First-principles data

With DFT (r2SCAN), we obtain for BaPdTlPb (Cmc2₁) a density of states at the Fermi level with spin-orbit coupling of 0.45 per eV per atom.

Calculations on HfZr3Nb (P-1) with DFT (r2SCAN) yield a density of states at the Fermi level with spin-orbit coupling of 1.18 per eV per atom and an E_coh (SOC) of 5.75 eV per atom.

With r²SCAN+rVV10, we obtain for Na₃MnPu₂Te₆ (C2/m) a density of states at the Fermi level with spin-orbit coupling of 0.46 per eV per atom.

Calculations on Ba₂La₄Sb₃N₂ (I4/mmm) with r²SCAN+rVV10 yield a density of states at the Fermi level with spin-orbit coupling of 0.28 per eV per atom.

With DFT (r2SCAN), we obtain for TaNb4W4 (I4/mmm) a density of states at the Fermi level with spin-orbit coupling of 0.68 per eV per atom and an E_coh (SOC) of 7.09 eV per atom.

With DFT (r2SCAN), we obtain for WMn₄Ir (F-43m) a density of states at the Fermi level with spin-orbit coupling of 0.71 per eV per atom and an E_coh (SOC) of 4.43 eV per atom.

With DFT (r2SCAN), we obtain for Mg5Bi (Cmmm) a density of states at the Fermi level with spin-orbit coupling of 0.40 per eV per atom.

Calculations on Pd₂Pt₈Ge (C2/m) with DFT (r2SCAN) yield a density of states at the Fermi level with spin-orbit coupling of 1.03 per eV per atom.

Calculations on Ca₇Co₄Sn₁₃ (P4/m) with DFT (r2SCAN) yield a density of states at the Fermi level with spin-orbit coupling of 0.47 per eV per atom.

With DFT (r2SCAN), we obtain for WAl (P4/nmm) a density of states at the Fermi level with spin-orbit coupling of 0.44 per eV per atom and an E_coh (SOC) of 5.70 eV per atom.

Calculations on Ag₅NpO₅ (C2/m) with DFT (r2SCAN) yield a density of states at the Fermi level with spin-orbit coupling of 0.015 per eV per atom.

Calculations on Y₃Au₃Al₈ (C2/m) with DFT (r2SCAN) yield a density of states at the Fermi level with spin-orbit coupling of 0.44 per eV per atom.

With DFT (r2SCAN), we obtain for TiPt₉In₂ (P4/mmm) a density of states at the Fermi level with spin-orbit coupling of 0.54 per eV per atom.

With DFT (r2SCAN), we obtain for YAu₄Zn₂Al (R-3m) a density of states at the Fermi level with spin-orbit coupling of 0.32 per eV per atom.

With r²SCAN+rVV10, we obtain for RbCuScTe3 (Cmcm) a density of states at the Fermi level with spin-orbit coupling of 0.36 per eV per atom.

Calculations on Cs2HgZn3F12 (C2/m) with DFT (r2SCAN) yield a density of states at the Fermi level with spin-orbit coupling of 0.22 per eV per atom.